gaseous AlMe(acac)⁻, triplet, anion of: (acetylacetonato)(methyl)aluminium; ωB97X-D3(BJ) (remark: a ground state's spin is unsure); Hirshfeld charge on the Al atom 0.21 e; Hirshfeld charge on the methyl ligand -0.32 e; Hirshfeld charge on the acetylacetonato ligand -0.89 e; Hirshfeld spin population on the Al atom 0.79; Hirshfeld spin population on the methyl ligand 0.11; Hirshfeld spin population on the acetylacetonato ligand 1.09
amorphous-phase Al$_2$O$_3$, reaction Al-O + H2S → Al-SH + H-O of one molecule with one Al-O bond, one representative bond, d(Al–O) = 1.75 Å, forming ∠Al–O–Al = 123° and 132°, attacked Al bound to 4 O, leaving O to 3 Al; r²SCAN+rVV10 (remark: barely checked against measurements; a learned potential made the glass; other bonds change too; probably about 0.2 eV too low, to judge by coupled cluster on molecules; the search is unsure in glasses with a metal; the attacked bond doesn't fully break); transition-state energy (relative to the free gas and the empty glass) 4.21 eV
gaseous Co(SiH3)(CO)2, name: dicarbonyl(silyl)cobalt; ωB97M-V//ωB97X-D3(BJ) (remark: not checked against measurements; a ground state's spin is unsure); adiabatic ionization energy (the cation is rearranged) 7.01 eV; adiabatic electron affinity 1.75 eV
Mo(110) (clean surface), (dimethylamino)dimethyl(3,3,3-trifluoropropyl)silane adsorbed, lateral cell area: 1.12 nm²; r²SCAN+rVV10; shortest distance from the molecule's N to the surface's Mo 2.45 Å; elongation of the molecule's most stretched Si-N bond on adsorption 5 %; net Bader charge of the adsorbed molecule -0.18 e
adsorbate-free Ru(0001) surface, ordered monolayer of the phosphonic acid C10H6F17O3P (R-PO(OH)2 → RPO3* + H2, R = 1H,1H,2H,2H-perfluorodecyl), packing density 3.17 molecules/nm², 2 per supercell; BEEF-vdW on rev-vdW-DF2 geometries (remark: this kind of calculation missed its lab check; such changes were mostly too negative); change in work function on coating 1.04 eV
magnesium oxide, P on the O site, charge +2, spin 1/2, about C2 symmetry, nucleus: P with 1 O at 1.74 Å and 4 Mg at 2.24 to 2.41 Å, part of the defect and with the most spin; DD-PBE0 on HSE06 geometries (remark: this charge is never the stable one; the isotropic part lacks core polarization); isotropic ³¹P hyperfine coupling a 88.9 MHz; axial ³¹P hyperfine coupling b (A∥ = a + 2b) 271 MHz
electron-attachment-induced CO loss from gas-phase AgCl(CO) giving AgCl⁻; ωB97M-V//ωB97X-D3(BJ) (remark: not checked against measurements); thermochemical threshold energy at 0 K -0.44 eV
gallium nitride, N-on-Ga antisite defect, net magnetization 0 μB (q = +2), 1 μB (q = +1), metastable geometry for q = +1; HISS; mass-weighted displacement ΔQ between the charge states (+2/+1) 3.62 amu^½ Å; largest displacement of an atom between the charge states (+2/+1) 0.34 Å
an O vacancy near the interface of amorphous Al2O3 on amorphous InGaZn4O7, 6.4 Å into the amorphous InGaZn4O7 from interface 1, total charge 0, reaction: the O vacancy + H2 → 2 H on its cations; HISS (remark: one path at one site in one model; not checked against measurements); energy of the initial state relative to the neutral site alone and H2 in the gas 0.35 eV; energy of the transition state relative to the neutral site alone and H2 in the gas 1.46 eV; energy of the final state relative to the neutral site alone and H2 in the gas 0.07 eV
amorphous Ta$_2$O$_5$ with 4.7 OH per 100 Å² of surface, reaction O-H* + HfCl4 → O-HfCl3* + HCl at a full inhibitor layer of butylphosphonic acid (bound by BuPO3H2 + OH* → PC4H10O3* + H2O; 4.7 per nm²), less one molecule per cell,, supercell area 1.27 nm², p$_{gas}$ = 10 Pa; transition-state theory on ωB97M-V//r²SCAN+rVV10 (remark: not checked against measurements; an unconfirmed saddle; one patch of a glass that a learned potential made; the reference layer relaxed to a lower form; the slab has a lower form; with estimated vibrations); log10 of the net rate per site in s⁻¹, ignoring competing reactions (150 °C) -15.1; log10 of the net rate per site in s⁻¹, ignoring competing reactions (250 °C) -9.7; log10 of the net rate per site in s⁻¹, ignoring competing reactions (350 °C) -6.1
amorphous indium tungsten oxide with In:W = 14:1; r2SCAN meta-GGA (remark: a learned potential made the glass; not checked against measurements; this method's gaps are too narrow, to judge by measurements on In-Ga-Zn oxides; larger cells give narrower gaps); calculated gap with tail states 1.24 eV
Ga(OH)$_2$(H$_2$O)–AsH$_2$ + H$_3$O⁺(aq) (Ga–As acid hydrolysis, GaAs cluster model), hydrolysis reaction, 2 additional explicit waters, etchant concentration 1 mol/L; r²SCAN-D4/SMD//B3LYP-D4 (remark: this method missed its lab check; includes the metal's uptake of water; the metal may hold too few waters); Gibbs energy of the reactant complex relative to the separated reactants (25 °C) -26.4 kJ/mol; Gibbs energy of the first transition state relative to the separated reactants (3 H transfers, 25 °C) 33.4 kJ/mol; Gibbs energy of the intermediate relative to the separated reactants (with the bond whole and no new group other than water on the metal, 25 °C) 1.3 kJ/mol; Gibbs energy of the product complex relative to the separated reactants (25 °C) -0.5 kJ/mol
Si grain-boundary diffusion in fcc Cu along the Σ5 (210)[001] symmetric tilt boundary; r2SCAN meta-GGA (remark: this method missed its lab check); energy of the substitutional Si above the most stable state of Si there 0.00 eV; energy of the pair of substitutional Si and a vacancy on Cu sites above the most stable state of Si there 0.39 eV; energy of the Si interstitial or interstitialcy above the most stable state of Si there 0.21 eV
silicon dangling bond (three carbon neighbors) with added fluorine near the interface between SiO$_2$ and the (1-100) face of 4H-SiC, 4H-SiC side, 0.3 Å from interface no. 1; HSE06 hybrid DFT (remark: one site in one model; the site was built around H, so may be tight; a lower structure may be missing; not checked against measurements); passivation reaction energy (negative if exothermic) exchanging atoms with F2 molecules (Fermi level at mid-gap of 4H-SiC) -5.58 eV; passivation reaction energy (negative if exothermic) from HF, releasing 1/2 H2 (Fermi level at mid-gap of 4H-SiC) -2.67 eV
cubic yttria in Ia-3, Ag interstitial, under the most favourable growth conditions for the dopant, Δμ_Ag = 0 eV relative to the elemental phase; r²SCAN with HSE06 band edges (remark: a lower state may be missing; not checked against measurements); formation energy with Fermi level at valence band top (charge +2) -0.40 eV; formation energy with Fermi level at valence band top (charge +1) 0.64 eV; formation energy with Fermi level in mid gap 3.46 eV
NH$_2$/NH-terminated β-Si$_3$N$_4$(10-10) with 4.5 NH$_2$ nm⁻² and 4.5 NH nm⁻², surface Si atom (bonded to 4 N; 3.2 Å below the surface's top heavy atom; one of 6 alike); HSE06 ΔSCF on r²SCAN+rVV10 geometries (remark: its lab check passed, but had no case like this); core-level Si 2p3/2 binding energy (from the vacuum level, calibrated to one measured line) 105.57 eV
amorphous InGaZnO4 of low density (4.75 g/cm³), O atom (bonded to 1 In, 1 Ga and 2 Zn; 2.91 Å from the defect) at an O vacancy holding two H (charge 0; as two H on metals; the missing O was bonded to 2 In and 1 Zn; nearest metals In at 2.1 Å, In at 2.5 Å, Zn at 2.5 Å, Zn at 2.6 Å and Zn at 3.7 Å); r2SCAN meta-GGA (remark: not checked against measurements; a learned potential made the glass; with the core hole its sign may differ); initial-state O 1s binding-energy shift (relative to its element's mean in the defect-free film) 0.47 eV; initial-state O 1s binding-energy shift (relative to the same atom without the defect) 0.06 eV
palladium–lanthanum neutral-atom pair in isolation, lowest state identified, negative values mean the lanthanum end is negative; scalar-relativistic r²SCAN; dipole moment (0.8 Å apart) -0.06 D; dipole moment (0.9 Å apart) 2.92 D; dipole moment (1 Å apart) 1.51 D; dipole moment (1.1 Å apart) 4.03 D; dipole moment (1.2 Å apart) 5.38 D; dipole moment (1.3 Å apart) 6.10 D
α-quartz SiO2(0001) with 9.7 geminal silanols per nm², after replacing 6.3 OH per nm² by Cl, 1.44 nm² cell; rev-vdW-DF2//r²SCAN+rVV10; shift of the vacuum level from the unmodified surface (against the potential deep in the slab) 0.40 eV
a-InZnO (In:Zn = 2:1), In atom (neighbours O at 2.06, 2.12, 2.14 and 2.38 Å; nearest metal Zn at 2.93 Å; 1.84 Å from the defect) with the most spin in its sphere at an O vacancy (charge +1; the missing O was bonded to 3 In; nearest metals In at 1.8 Å, In at 2.3 Å, In at 3.4 Å, In at 3.6 Å and In at 3.7 Å); r2SCAN meta-GGA (remark: not checked against measurements; a learned potential made the glass; it may ionize in a larger cell; this method's Ga and In couplings were 30 to 70% too small in two measured radicals; the isotropic part lacks core polarization; this form is never the stable one in HSE06); isotropic ¹¹⁵In hyperfine coupling 3512 MHz; principal ¹¹⁵In hyperfine value (smallest in size) 3437 MHz; principal ¹¹⁵In hyperfine value (middle in size) 3441 MHz; principal ¹¹⁵In hyperfine value (largest in size) 3657 MHz
the Σ53 (6-41)[11-2] symmetric tilt grain boundary in rock-salt TiN; r²SCAN + Landauer transport (remark: this method missed its lab check on pure metals' clean boundaries; may not be converged); specific resistance 0.994 fΩ m²; mean electron reflection probability 55.6 %; Landauer conductance per area 0.5591 ×10¹⁵ S/m²
formation of cyclo[C(CH)CHCHCHCH]* and H* from cyclo[C(CH$_2$)CHCHCHCH]* on the Ir(211) facet; r²SCAN+rVV10//rev-vdW-DF2 (remark: not checked against measurements); reaction energy (each species adsorbed separately) 0.05 eV
NaCl-type AlN with 16.7% Mg and 16.7% Hf substitution on the cation sublattice, zero stress, one Al$_{32}$Mg$_8$Hf$_8$N$_{48}$ special quasirandom structure (SQS); DFT (PBEsol) (remark: not checked against measurements); lattice constant a 4.200 Å
gas-phase reaction Al(CH2CHCH2)I2 → AlHI2 + CH2CCH2; ωB97M(2)//PBE0-D3(BJ) (remark: not checked against measurements); reaction enthalpy at 298 K 172.3 kJ/mol
amorphous In-Zn oxide (In:Zn = 1:1), Zn atom (bonded to 4 O; 3.74 Å from the defect) at an O vacancy (charge +2; the missing O was bonded to 1 In and 3 Zn; nearest metals Zn at 1.9 Å, In at 2.1 Å, Zn at 2.2 Å, Zn at 3.1 Å and Zn at 3.2 Å); r2SCAN meta-GGA (remark: not checked against measurements; a learned potential made the glass; without the cell's charged background, about 0.2 eV higher per unit of positive charge; with the core hole its sign may differ); initial-state Zn 1s binding-energy shift (relative to its element's mean in the defect-free film) -0.21 eV; initial-state Zn 1s binding-energy shift (relative to the same atom without the defect) -0.03 eV
4-atom Cu cluster on Si(100)-(2×1):H with one H on each dimer atom, most stable structure that is 3D or stands on the surface; r²SCAN+rVV10 (remark: an atom lies within the surface); shortest Cu-Cu distance within the cluster 2.33 Å; shortest distance to a surface H atom 1.69 Å; net Bader charge on the cluster 0.00 e; net Hirshfeld spin moment on the cluster 0.0 μB; adhesion energy against the free cluster frozen in this shape (positive if bound) 4.85 eV
bare Pt(111), one impact of a neutral 4 eV Xe atom, incident at 45° from the normal, on a line that passes 1.09 Å from Pt at the top and 1.00 Å from Pt at the top, slab at 0 K, depths below the host's highest atom, negative above it; r²SCAN molecular dynamics (remark: one trajectory, not a mean); kinetic energy of the projectile (at 148.6 fs) 1.79 eV; kinetic energy of the projectile (at 178.6 fs) 1.93 eV; kinetic energy of the projectile (at 214.6 fs) 2.28 eV; kinetic energy of the projectile (at 250.6 fs) 2.40 eV; kinetic energy of the projectile (at 322.6 fs) 2.38 eV; kinetic energy of the projectile (at 358.6 fs) 2.35 eV
the (20-21)[1-210] symmetric tilt grain boundary in hcp Zr; r2SCAN meta-GGA (remark: not checked against measurements; r2SCAN puts another bulk phase lower); work of separation 3.13 J/m²
hydroxylated monoclinic HfO2(001), with 7.6 bridging OH per nm², after replacing 3.8 OH per nm² by F, 1.05 nm² cell; r²SCAN+rVV10 (remark: from a provisional projection); mean ICOHP of the intact back bonds to O before the modification (surface Hf bonded to 1 F of the added atoms) -4.76 eV; mean ICOHP of the intact back bonds to O after the modification (surface Hf bonded to 1 F of the added atoms) -4.78 eV
wurtzite AlN in P63mc, interstitial Ag, with the pure elements as reservoirs; r²SCAN with HSE06 band edges (remark: a lower state may be missing; not checked against measurements); formation energy with Fermi level in mid gap 7.76 eV; most stable charge with Fermi level in mid gap 1 e
polar orthorhombic (Pca21) Hf0.5Zr0.5O2 with Y on 6.25% of the cation sites, Gd on 6.25% of the cation sites and compensating vacancies on 3.12% of the O sites, stress-free, one quasi-random Hf14Zr14Y2Gd2O62 cell, single domain, axis 1 the long one and 3 along the polarization as counted from fluorite; r²SCAN+rVV10 (remark: not checked against measurements); elastic constant C44 75 GPa; elastic constant C55 63 GPa; elastic constant C66 100 GPa
gaseous Ru(PhEt)(chd), 10 Pa in 100 Pa of N2, PhEt: ethylbenzene, chd: 1,3-cyclohexadiene; unimolecular rate theory on PBE0-D3(BJ) (remark: the same calculation in ωB97M-V missed its lab check on main-group rates; faster routes may be missing); log10 of an upper bound on the total one-step unimolecular decomposition rate in s⁻¹ (100 °C) -22.3; log10 of an upper bound on the total one-step unimolecular decomposition rate in s⁻¹ (200 °C) -13.3; log10 of an upper bound on the total one-step unimolecular decomposition rate in s⁻¹ (300 °C) -7.5; log10 of an upper bound on the total one-step unimolecular decomposition rate in s⁻¹ (400 °C) -3.4; temperature at which an upper bound on the total one-step unimolecular decomposition rate reaches 0.01 s⁻¹ 445 °C